{"compound": "monoclinic HfTiS2Se2", "space_group": "Pm", "method": "PBE+D3(BJ)", "density of states within about 0.4 eV of the Fermi level [states/eV per atom]": 0.191}
{"compound": "NiAs-type PtSn", "space_group": "P63/mmc", "system": "neutral Sn vacancy, 32-atom cell", "method": "r²SCAN", "density of states within about 0.4 eV of the Fermi level [states/eV per atom]": 0.368}
{"compound": "trigonal Ga2Al2N3P", "space_group": "P3m1", "method": "PBE+D4", "density of states within about 0.4 eV of the Fermi level [states/eV per atom]": 0.070}
{"compound": "orthorhombic NbTi3O8", "space_group": "Pmm2", "system": "V_O⁰ (site 6 of 6), 24-atom supercell", "method": "LDA", "density of states within about 0.4 eV of the Fermi level [states/eV per atom]": 0.487}